compound	symmetry	system	functional	result
GaNaO6Si2 clinopyroxene	-	-	r2SCAN+rVV10	magnetization M 0.00 μB/atom
LaO6RuSrZn	P2_1	-	r²SCAN	highest magnetic moment on any atom 1.53 μB; magnetic polarization J 0.00 T; FM stabilisation energy against the most favourable competing order -17 meV per magnetic atom
GeTe6Ti	C2/m	no spin	r2SCAN+rVV10	ΔH_f -0.34 eV per atom
CaSb2Te4	R-3m	start: r²SCAN	G0W0 from r2SCAN	minimum direct band gap E_g (G0W0 on r2SCAN) 0.96 eV; smallest vertical gap minus band gap by single-shot GW on r2SCAN orbitals 0.00 eV
B6Co21Mn2 (111)	Fm-3m	-	the study of adsorption in BEEF-vdW (on RPBE's structures)	standard deviation of the oxygen adsorption energy over the BEEF-vdW ensemble 0.21 eV
InRa2Se5Tm	Cmc2_1	-	r2SCAN+rVV10	atomic volume 30.9 Å^3/atom
STi2	Pnnm	-	r²SCAN	magnetization M 0.00 μB/atom
AsBaBiZn (101)	I4/mmm	-	r²SCAN	surface energy per unit area 0.47 J m⁻²